Calculated properties

SrPt2CuSi2 (space group P-3m1)
functional: MACE-MPA-0 (machine-learned potential)
atomic volume: 18.5 Å3/atom

CdCuSi2P4 (space group I-4)
functional: DFT (PBEsol)
atomic volume: 19.1 Å3/atom